Computed values

Within r²SCAN, Mg5Sb [Cmmm, #65] is found to have a G of 18.9 GPa, a tensile modulus of 49.6 GPa, a Poisson's ratio σ of 0.31, a ρ_calc of 2.98 g/cm3, a bulk modulus of 44.2 GPa and a universal anisotropy index A^U of 0.74.
TmPt3 [Pm-3m, #221] was studied in r²SCAN, where its G equals 84.2 GPa, its tensile modulus equals 221 GPa, its Poisson's ratio σ equals 0.31, its ρ_calc equals 18.8 g/cm3, its bulk modulus equals 199 GPa and its universal anisotropy index A^U equals 0.25.
Y2TiRuSi2 [P-4m2] was studied in r²SCAN, where its G equals 51.7 GPa, its tensile modulus equals 133 GPa, its Poisson's ratio σ equals 0.29, its ρ_calc equals 5.48 g/cm3, its bulk modulus equals 105 GPa and its universal anisotropy index A^U equals 1.3.
PdIn4 [P4/mmm, #123] was studied in r²SCAN, where its G equals 14.0 GPa, its tensile modulus equals 38.9 GPa, its Poisson's ratio σ equals 0.39, its ρ_calc equals 7.60 g/cm3, its bulk modulus equals 57.7 GPa and its universal anisotropy index A^U equals 3.8.